Pb2SiSe4 (P2_1/c), -1.5% isotropic strain within the (001) plane | GGA-PBEsol | distance from Se to its farthest first-shell neighbor 2.292 Å | strain perpendicular to the (001) plane 1.443 %